Computed values

Zn2PBr in I-42d / r2SCAN / volume: 23.4 Å³ per atom
AgAuSn8 in C222 / r2SCAN / volume: 25.6 Å³ per atom
ZrPt2S3Se3 in P3m1 / HSE06+D3(BJ) (remark: doubtful: the gap is so narrow that the bands may be crossed or inverted) / computed band gap: 0.08 eV
YZrAg4 in Cmmm / PBEsol / density of states within about 0.2 eV of the Fermi level: 0.504 states/eV per atom / shear modulus (Hill average): 35.35 GPa / Young's modulus (Hill average): 95.58 GPa / Drude plasma energy (mean over directions): 2.989 eV / resistivity times mean free path, ρλ (mean over directions): 24.48 10⁻¹⁶ Ω m² / Poisson's ratio (Hill average): 0.352
BeMg4SSe4 in R3m / r2SCAN / hole mass (harmonic mean over directions): 0.688 m_e
ZrAg5Ga in P4/mmm / SCAN+rVV10 / formation energy: 0.14 eV per atom
Ba4Zn3CdSn4 in Imm2 / SOGGA (remark: doubtful: it includes the strain energy of another functional's geometry) / formation energy: -0.52 eV per atom
Ga2TaAsO8 in Cmmm / N12 (remark: doubtful: it includes the strain energy of another functional's geometry) / formation energy: -1.92 eV per atom
Mo2Cu in I4/mmm, lattice parameters set to Mo2Al values / PBEsol / density of states within about 0.2 eV of the Fermi level: 1.038 states/eV per atom / mean Fermi velocity: 3.041 10⁵ m/s / Drude plasma energy (mean over directions): 5.143 eV / Drude plasma energy (in the basal plane): 5.259 eV / Drude plasma energy (along c): 4.903 eV / resistivity times mean free path, ρλ (mean over directions): 7.682 10⁻¹⁶ Ω m²
Rb2Au2SeS3 in Amm2 / r2SCAN / density: 5.562 g/cm³ / mean distance to the nearest neighbour: 2.653 Å / lattice constant a: 3.586 Å / lattice constant b: 11.20 Å / lattice constant c: 11.00 Å / mean distance from S to its 2 nearest neighbours: 2.378 Å
Fr6H2BrCl3 in Cm / PBEsol / formation energy: -1.29 eV per atom
Fe3In in Pm-3m / PBEsol / volume: 13.2 Å³ per atom